First-principles data

We ran r²SCAN on B2 HoCd and found that its volume is 25 Å³ per atom.